Computed values

Ru (P63/mmc), in tension along [2-1-10], other stresses relaxed; DFT (r2SCAN); frequency of the softest non-translational phonon mode in a small supercell under 10% tensile strain (negative values denote imaginary modes) 1.45 THz
Ge (germanium) (#227), fully relaxed (111)[11̄0] shear deformation; DFT (r2SCAN); frequency of the softest non-translational phonon mode in a small supercell under 21% shear strain (negative values denote imaginary modes) 1.98 THz